DFT results

| formula | symmetry | theory | result |
|---|---|---|---|
| BaMgO5Y2 | Immm | r²SCAN | average QTAIM atomic volume of Ba 23.2 Å^3; average QTAIM atomic volume of Y 12.5 Å^3; average QTAIM atomic volume of Mg 4.4 Å^3; average QTAIM atomic volume of O 14.3 Å^3 |
| Br3RbV | P63cm | r2SCAN+U+rVV10 | average QTAIM atomic volume of Rb 29.2 Å^3; average QTAIM atomic volume of V 11.8 Å^3; average QTAIM atomic volume of Br 35.7 Å^3 |
| SrY3Ru | Pmma | r²SCAN | average QTAIM atomic volume of Sr 27.3 Å^3; average QTAIM atomic volume of Y 32.4 Å^3; average QTAIM atomic volume of Ru 39.2 Å^3 |
| HfNi2Zn | Fm-3m | r²SCAN | average QTAIM atomic volume of Hf 12.8 Å^3; average QTAIM atomic volume of Ni 14.3 Å^3; average QTAIM atomic volume of Zn 12.8 Å^3 |